Si dangling bond backed by two C and one O near the interface of SiO₂ on the (001) face of 3C-SiC, 0.8 Å into the 3C-SiC from interface 2 by DFT (r2SCAN) (remark: one site in one model; one charge is only metastable; the same calculation in HSE06 failed its lab check) -> transition level above valence band of 3C-SiC (0/-1) 2.57 eV